Simulation summary

scalar-relativistic CCSD(T) run on C + Ga system (two neutral atoms in free space), lowest-lying state found, measured from the free-atom dissociation limit (remark: not checked against measurements) finished: interatomic potential at 1.5 Å = 0.178 eV, interatomic potential at 1.6 Å = -1.350 eV